- SnSiGe2 (space group I-42d), -1.5% biaxial strain in the (001) plane: DFT-PBEsol (001) out-of-plane strain 1.260 %
- Cs2Pb2ClBr5 (space group Fmm2, #42), ε_biax = -0.8% in the (010) plane: PBE0@PBE computed min. direct gap 2.981 eV
- tungsten palladium silicide WPdSi (space group I4mm, #107): revTPSS DOS within ~0.2 eV of E_F 0.918 states/eV per atom, Fermi velocity averaged over the Fermi surface 3.189 10⁵ m/s
- AuAgO8I2 (space group R3m, #160): MACE-MPA-0+D3(BJ) (machine-learned potential) average volume per atom 32.6 Å³/atom
- H2InFeS4 (space group Pm, #6): DFT (LDA) average volume per atom 15.9 Å³/atom
- potassium scandium lead oxide KScPb2O6 (space group Amm2, #38), at a pressure of 10 GPa: DFT-PBE DOS within ~0.2 eV of E_F 0.027 states/eV per atom
- Sn3Ge3N8 (space group C2), +0.5% uniaxial strain along [100]: DFT-r2SCAN conduction-band effective mass 0.14 mₑ
- cesium platinum cobalt fluoride CsPtCoF6 (space group Imma, #74): PBE+U largest on-site spin moment 2.790 Bohr magnetons